formula & symmetry & case & theory & remark & result \\
\hline
C & Fd3̄m & Fe in an interstitial position (Feᵢ), charge state +2, free-carrier scattering neglected, defect concentration 1 × 10²⁰ cm⁻³ & HSE06 (partly with r2SCAN force constants) + T-matrix and Boltzmann transport & the same calculation in r2SCAN missed its lab check on dopants that give free carriers; from a small supercell, whose images affect the defect strongly & mean phonon-defect scattering rate from the force-constant change alone (4 THz) 26 ns⁻¹; mean phonon-defect scattering rate from the force-constant change alone (6 THz) 900 ns⁻¹; mean phonon-defect scattering rate from the force-constant change alone (8 THz) 270 ns⁻¹; mean phonon-defect scattering rate from the force-constant change alone (12 THz) 230 ns⁻¹; mean phonon-defect scattering rate from the force-constant change alone (16 THz) 180 ns⁻¹; mean phonon-defect scattering rate from the force-constant change alone (24 THz) 170 ns⁻¹ \\
β-Si₃N₄(0001) (6.0 NH₂/nm², 6.0 NH/nm²) & - & N atom (in C12H29N3Ta; bonded to 2 C and Ta; one of 2 alike) of the adsorbed product of the step N-H* + Ta(NtBu)(NEt2)3 → N-Ta(NtBu)(NEt2)2* + HNEt2, coverage 0.67 × 10¹⁴ cm⁻² & r2SCAN ΔSCF on r2SCAN+rVV10 geometries & not checked against measurements; the product may have lower forms & core-level N 1s binding-energy shift (relative to N bonded to 2 C and Ta in gaseous Ta(NtBu)(NEt2)3) -0.79 eV; initial-state part of the N 1s shift (relative to N bonded to 2 C and Ta in gaseous Ta(NtBu)(NEt2)3) -0.03 eV; final-state (screening) part of the N 1s shift (relative to N bonded to 2 C and Ta in gaseous Ta(NtBu)(NEt2)3) -0.76 eV \\
W substituting for Ni at the Σ3 (111)[1-10] symmetric tilt grain boundary in CsCl-type NiAl & - & 1.76 solute atoms per nm² & PBEsol & not checked against measurements & segregation energy from the same sort of site in bulk NiAl (negative if bound) (most stable site) -0.38 eV \\
reaction Co(iPr-dad)2* → Co(iPr-dad)* + iPr-dad* on Co/Si-terminated CoSi(100) precovered with 0.6 iPr-dad per nm² & - & 1.56 nm² cell, iPr-dad: 1,4-diisopropyl-1,4-diazabutadiene & harmonic transition-state theory on optB88-vdW//rev-vdW-DF2 & the same calculation in rev-vdW-DF2 missed its lab check on clean surfaces' barriers; close to its periodic image, so may depend on the cell's size; a lower path may have been missed; any barrier to entering the layer is left out; only an estimate, as no saddle converged; may be too fast, as any rise to the separated fragments isn't counted & log10 of the reaction probability per collision from the gas (300 °C, if the layer doesn't block it) -6.7 \\
fluorinated monoclinic HfO2(-111), with 18.3 F per nm², then modified (O replaced by 2 F: 2.3 per nm²) & - & recoil ejection of HfF from the surface, kick away from the surface along its normal, on HfF as a whole, 4 Hf-F and 1 Hf-O anchoring bonds, Hf 2.01 Å below the topmost atom, 1.31 nm² cell, 0 K & r2SCAN molecular dynamics & not checked against measurements; may be off, as the trajectory didn't conserve energy well; the threshold for a recoil of one of its atoms alone could be quite different & threshold recoil energy (at which the Hf leaves as HfF3) 11.8 eV \\
zincite (ZnO) & - & Co-for-Zn substitution (Co_{Zn}), neutral defect with 3 unpaired electrons, concentration 1 × 10²⁰ cm⁻³ & HSE06 (partly with r2SCAN force constants) + T-matrix and Boltzmann transport & the same calculation in r2SCAN missed its lab check; leaves out scattering by the defect's spin or reorientation; the change in the bonds probably reaches beyond the atoms calculated; the longest shear waves are probably too slow & mean phonon-defect scattering rate from the mass change alone (0.5 THz) 0.00011 ns⁻¹; mean phonon-defect scattering rate from the mass change alone (1 THz) 0.0016 ns⁻¹ \\
hexagonal La2O3 & P-3m1 & Zr on La's site next to a vacancy of O, charge +2, spin 1/2, on the O site with 4 La at a mean 2.39 Å, about C3v symmetry, nucleus: Zr with 6 O at 2.14 to 2.18 Å, part of the defect, 4.04 Å from the atom with the most spin & HSE06 & not checked against measurements & quadrupole coupling eQVzz/h of ⁹¹Zr -36.7 MHz; field-gradient asymmetry η 0.00 \\
slab of Ge(111) whose top-layer atoms are each capped with one H & - & etch step (*Ge)Ge(OH)3 + HCl(g) → *GeH + GeCl(OH)3(g) (HCl breaking the last Ge-Ge back bond), A_cell = 1.25 nm² & r2SCAN+rVV10 & its k-points omit Γ, so the gap may be too wide & highest occupied level of the slab (before the step, relative to vacuum) -4.81 eV; lowest unoccupied level of the slab (before the step, relative to vacuum) -3.32 eV; highest occupied level of the slab (after the step, with any gaseous product gone, relative to vacuum) -4.69 eV \\
SiO₂(101) (α-cristobalite, 4.9 Cl/nm²) & - & etch step (*O)SiCl3 + HF(g) → *OH + SiCl3F(g) (HF breaking the last Si-O back bond; once the site has reacted with 2 HCl), A_cell = 1.63 nm² & r2SCAN+rVV10 & this method missed its lab check on barriers & activation barrier (from the adsorbed state) 0.91 eV; transition-state energy (relative to the separated reactants) 0.54 eV; reverse barrier (from the adsorbed products) 0.98 eV; overall barrier (largest rise from any state to a later one, desorption included) 0.91 eV \\
the product complex of the gas-phase ligand exchange WH3F3 + BH3 → WH4F2 + BH2F & - & singlet & ωB97M-V//ωB97X-D3(BJ) & not checked against measurements & enthalpy at 298 K relative to the separated reactants -106.7 kJ/mol \\
adsorbate-free Ta (110) facet & - & Cl atom (bonded to Hf, and to 3 Ta of the surface; one of 2 alike) of intact adsorbed HfCl4, coverage 0.81 × 10¹⁴ cm⁻² & RPBE ΔSCF on r2SCAN+rVV10 geometries & its lab check passed, but had no case like this; partly dissociated, with a bond stretched by over 18% & core-level Cl 2p3/2 binding energy (from the Fermi level, calibrated to one measured line) 199.92 eV \\
N₂O* → N₂* + O* on Ru(0001) already carrying 9.8 × 10¹⁴ CO/cm² & - & slab cell with a surface area of 1.02 nm² & RPBE//rev-vdW-DF2 & the reactant is unbound in this method, so this means little & activation barrier from the adsorbed reactant 0.99 eV \\